We ran DFT (r2SCAN) on In$_2$ScLuN$_4$ (P2/m) and found that its formation energy from the elements is -1.03 eV per atom.